According to DFT-HSE06, an Ir interstitial in 4H-silicon carbide (4H polytype, charge 0, spin 1/2, about C1 symmetry, nucleus: Ir with 3 C at 1.93 to 2.15 Å and 5 Si at 2.14 to 2.60 Å, part of the defect, 1.93 Å from the atom with the most spin) (remark: transition-metal guests' couplings missed their lab check; much of the isotropic part may be the PAW potential's error; the PAW potential made test molecules' isotropic parts too large; the orbital term is left out, and may be large; the isotropic part lacks core polarization; in a test radical the isotropic part was over 25% off the all-electron value) has a ¹⁹³Ir isotropic hyperfine coupling constant A_iso of -41.5 MHz. At the DFT-HSE06 level, an Ir interstitial in gallium nitride (charge +2, spin 1/2, about Cs symmetry, nucleus: Ir with 3 N at 1.74 to 2.18 Å and 4 Ga at 2.33 to 2.73 Å, part of the defect and with the most spin) (remark: transition-metal guests' couplings missed their lab check; this charge is never the stable one; much of the isotropic part may be the PAW potential's error; the PAW potential made test molecules' isotropic parts too large; the orbital term is left out, and may be large; the isotropic part lacks core polarization; in a test radical the isotropic part was over 25% off the all-electron value) shows a ¹⁹³Ir isotropic hyperfine coupling constant A_iso of -18.9 MHz.